Computed values

Task: estimate the RPBE//r2SCAN+rVV10 result for the reaction B-O-H* + Ti(OMe)4 → B-O-Ti(OMe)3* + MeOH (next cycle's ligand exchange; following O-H* + BCl3 → O-BCl2* + HCl and then O-BCl2* + H2O → O-BCl(OH)* + HCl and then O-BCl(OH)* + H2O → O-B(OH)2* + HCl; the grafted B is bonded to one O of the surface) on (101)-oriented alpha-cristobalite SiO₂ with a silanol number of 4.9 OH/nm2 (all single silanols) (1.63 nm² surface cell) (remark: not checked against measurements).
Answer: ΔE_ads of the pre-reaction complex (negative when bound) 0.24 eV, E_rxn (non-interacting reactants to non-interacting products) 0.37 eV, ΔE (separated reactants → adsorbed products, before desorption) 0.58 eV and desorption energy of the gas-phase product -0.20 eV